Li2CoF4 (Cmmm) / r2SCAN+U / volumetric mass density 3.39 g/cm³ / formation energy ΔEcp relative to the most competing phases 80 meV/atom
rhombohedral Tl2Pb2Te3 (R-3m, #166) / optB86b-vdW / volumetric mass density 8.18 g/cm³ / formation energy ΔEcp relative to the most competing phases 29 meV/atom
monoclinic CsIn3Te5 (Cm, #8) / DFT (PBE) / volumetric mass density 4.88 g/cm³ / formation energy ΔEcp relative to the most competing phases 19 meV/atom / atomisation energy per atom 2.68 eV/atom
tetragonal KBiTe (P4/nmm, #129) / r2SCAN+rVV10 / volumetric mass density 5.62 g/cm³ / formation energy ΔEcp relative to the most competing phases 260 meV/atom / atomisation energy per atom 2.47 eV/atom / D(EF) 0.32 per eV per atom
Ca2Mg2Cd7 (Ibam) / DFT (PBEsol) / volumetric mass density 5.95 g/cm³ / D(EF) 0.49 per eV per atom
LiCu2Si (Fm-3m) / DFT (r2SCAN) / volumetric mass density 5.81 g/cm³ / atomisation energy per atom 3.72 eV/atom / D(EF) 0.22 per eV per atom
La4Rh3 (I-43d) / DFT (r2SCAN) / volumetric mass density 7.91 g/cm³ / formation energy ΔEcp relative to the most competing phases -5 meV/atom / atomisation energy per atom 5.31 eV/atom / D(EF) 0.73 per eV per atom
orthorhombic Na5Bi2H (Immm, #71) / DFT (r2SCAN) / volumetric mass density 4.02 g/cm³ / formation energy ΔEcp relative to the most competing phases 81 meV/atom / D(EF) 0.02 per eV per atom
monoclinic RbAlTiO4 (P21, #4) / DFT (r2SCAN) / volumetric mass density 2.88 g/cm³ / formation energy ΔEcp relative to the most competing phases 7 meV/atom / atomisation energy per atom 5.96 eV/atom
rhombohedral silver cyanide (AgCN) (R3m, #160) / r2SCAN+D4 / volumetric mass density 4.32 g/cm³ / formation energy ΔEcp relative to the most competing phases 489 meV/atom; vs measured: density = 3950 kg/m³ (298 K)
CsNb(PO4)2 (P21/m) / DFT (r2SCAN) / volumetric mass density 3.35 g/cm³ / formation energy ΔEcp relative to the most competing phases 15 meV/atom / atomisation energy per atom 5.65 eV/atom
cubic LiPtZnSb (F-43m, #216) / DFT (r2SCAN) / volumetric mass density 9.67 g/cm³ / atomisation energy per atom 3.11 eV/atom / D(EF) 0.258 per eV per atom
tetragonal tantalum arsenide (TaAs) (I41md, #109) / DFT (r2SCAN) / volumetric mass density 12.25 g/cm³ / formation energy ΔEcp relative to the most competing phases -54 meV/atom / atomisation energy per atom 6.05 eV/atom / D(EF) 0.045 per eV per atom
monoclinic CuNi2O4 (P2/m, #10) / DFT (r2SCAN) / volumetric mass density 5.77 g/cm³ / atomisation energy per atom 4.46 eV/atom
monoclinic LiClF2 (C2/c, #15) / r2SCAN+rVV10 / volumetric mass density 2.38 g/cm³ / formation energy ΔEcp relative to the most competing phases 94 meV/atom / atomisation energy per atom 2.96 eV/atom
orthorhombic NaPtGe (Pnma, #62) / DFT (r2SCAN) / volumetric mass density 8.84 g/cm³ / formation energy ΔEcp relative to the most competing phases -2 meV/atom / atomisation energy per atom 4.07 eV/atom / D(EF) 0.29 per eV per atom
orthorhombic Sr2PdO3 (Immm, #71) / DFT (r2SCAN) / volumetric mass density 6.05 g/cm³ / formation energy ΔEcp relative to the most competing phases -39 meV/atom / atomisation energy per atom 4.98 eV/atom; vs measured: density = 6.06 g/cm³ (X-ray density, X-ray powder diffraction)
tetragonal ThOs2Ge2 (P4/nmm, #129) / DFT (r2SCAN) / volumetric mass density 13.64 g/cm³ / formation energy ΔEcp relative to the most competing phases 93 meV/atom / atomisation energy per atom 6.40 eV/atom / D(EF) 0.66 per eV per atom
tetragonal KMg2Au4 (I4/mmm, #139) / DFT (PBE) / volumetric mass density 9.81 g/cm³ / formation energy ΔEcp relative to the most competing phases 106 meV/atom / atomisation energy per atom 2.67 eV/atom / D(EF) 0.24 per eV per atom
monoclinic Th4NbMoC4 (Cm, #8) / DFT (r2SCAN) / volumetric mass density 10.17 g/cm³ / atomisation energy per atom 6.96 eV/atom / D(EF) 0.617 per eV per atom
Ru2Al2Ge (P-3m1) / DFT (r2SCAN) / volumetric mass density 7.10 g/cm³ / formation energy ΔEcp relative to the most competing phases 217 meV/atom / atomisation energy per atom 5.13 eV/atom / D(EF) 0.47 per eV per atom
orthorhombic silicon dichloride (SiCl2) (Cmcm, #63) / r2SCAN+rVV10 / volumetric mass density 1.91 g/cm³ / atomisation energy per atom 3.64 eV/atom
Li6NCl3 (I4/m) / r2SCAN+D4 / volumetric mass density 1.77 g/cm³ / formation energy ΔEcp relative to the most competing phases 48 meV/atom
RbBrClF (P4mm) / DFT (r2SCAN) / volumetric mass density 3.20 g/cm³ / formation energy ΔEcp relative to the most competing phases 15 meV/atom / atomisation energy per atom 2.60 eV/atom
trigonal Li4RuRhSi3 (P3m1, #156) / DFT (r2SCAN) / volumetric mass density 4.38 g/cm³ / formation energy ΔEcp relative to the most competing phases 144 meV/atom / atomisation energy per atom 3.95 eV/atom / D(EF) 0.21 per eV per atom
trigonal NaCo(CO3)2 (P-3, #147) / DFT (r2SCAN) / volumetric mass density 3.20 g/cm³ / formation energy ΔEcp relative to the most competing phases 53 meV/atom / atomisation energy per atom 5.30 eV/atom
orthorhombic PtSi2As2 (Pmmn, #59) / DFT (r2SCAN) / volumetric mass density 6.29 g/cm³ / formation energy ΔEcp relative to the most competing phases 137 meV/atom / atomisation energy per atom 4.40 eV/atom
tetragonal KBi (P4/mmm, #123) / r2SCAN+rVV10 / volumetric mass density 6.23 g/cm³ / formation energy ΔEcp relative to the most competing phases 43 meV/atom / atomisation energy per atom 2.16 eV/atom / D(EF) 0.33 per eV per atom
orthorhombic Sr2PtAgP2 (Pmma, #51) / r2SCAN+rVV10 / volumetric mass density 6.69 g/cm³ / formation energy ΔEcp relative to the most competing phases 24 meV/atom / atomisation energy per atom 4.42 eV/atom / D(EF) 0.16 per eV per atom
Tl2Ti2O5 (C2/m) / DFT (r2SCAN) / volumetric mass density 6.65 g/cm³ / formation energy ΔEcp relative to the most competing phases 38 meV/atom / atomisation energy per atom 5.54 eV/atom
trigonal Tl3NbO4 (P321, #150) / DFT (r2SCAN) / volumetric mass density 7.11 g/cm³ / formation energy ΔEcp relative to the most competing phases 19 meV/atom / atomisation energy per atom 4.70 eV/atom
orthorhombic CsPtTlP2 (Cmcm, #63) / r2SCAN+rVV10 / volumetric mass density 7.07 g/cm³ / formation energy ΔEcp relative to the most competing phases 158 meV/atom / atomisation energy per atom 3.70 eV/atom